LAK predicts that CeSn3 [Pm-3m] has a site-resolved spin magnetic moment of Ce of 1.10 Bohr magnetons.